With hybrid DFT (HSE06), we obtain for a neutral C vacancy (next to 6 Ta) in Ta3TiC2Sn2 (P3m1) (32-atom cell, from the pure elements) (remark: doubtful: it includes the strain energy of another functional's geometry) an energy of formation of 2.11 eV.
Calculations on V_Al⁰ (next to 5 Al, 8 Fe and 1 Ta) in Al₃Fe₄Ta (P4/mmm, no. 123) (32-atom host supercell, chemical potentials taken from the elemental phases) with DFT (r2SCAN) (remark: doubtful: the cells may be in different spin or electronic states, so their differences needn't come from the stated change) yield an energy of formation of 2.32 eV.